Simulation summary

ligand-exchange intermediate for TaI₅(g) + AlH(CH₃)₂(g) → TaHI₄(g) + Al(CH₃)₂I(g), singlet, with both the old and the new bonds; ωB97X-D3(BJ); d(Ta–I) for the bond broken by the reaction: 2.86 angstrom; Ta-I Mayer bond order (bond broken by the reaction): 0.70; d(Al–H) for the bond broken by the reaction: 1.72 angstrom; Al-H Mayer bond order (bond broken by the reaction): 0.33; Ta–H distance (bond formed in the reaction): 1.86 angstrom; Mayer bond order for the tantalum–hydrogen bond established in the course of the reaction: 0.54